Simulation summary

According to PET-OMat-S (machine-learned potential), the Hf₄Al₂CN(112̄0) surface in No. 164 (film thickness 4.8 Å) has a surface energy of 2.05 J/m2.
At the DFT (PBEsol) level, the CoAl₃(112̄0) surface in No. 166 (film thickness 8.4 Å) shows a mean distance to the nearest neighbour of 2.464 Å, a distance between the film's outermost nuclei of 7.005 Å and a shortest distance between two atoms of 2.302 Å.